Calculated properties

compound  symmetry  functional  result
Cr5P4  I4/m  r²SCAN  elastic modulus c16 17.1 GPa
Hf3Al2  P42/mnm  r²SCAN  elastic modulus c11 212 GPa; elastic modulus c12 68.5 GPa; elastic modulus c13 90.7 GPa; elastic modulus c33 178 GPa; elastic modulus c44 96.2 GPa; elastic modulus c66 82.8 GPa